Q: What does HSE06 give for a regular Si atom (as a self-trapping site) near the interface of amorphous HfO2 on amorphous SiO2 (within a-SiO$_2$, 2.2 Å beyond interface 1, first shell of 4 O) (remark: one site in one model; shallow levels aren't counted; a charge that is stable in HSE06 wasn't tried in r2SCAN)?
A: The stable charge with the Fermi level at the VBM of amorphous HfO2 is 0.00 e and the stable charge with the Fermi level at the CBM of amorphous HfO2 is -2 e.